* monoclinic CsLa(SO₄)₂(101̄) surface in P2₁/c, terminated by Cs (out of CsLaO) over O, O, O, S, LaO (out of CsLaO) and 2 O: DFT (r2SCAN) E − E_VBM of occupied surface states 0.15 eV, onset of empty surface states below the bulk CB edge 0.20 eV, mean of the two principal surface stresses (tension positive) 0.3 N/m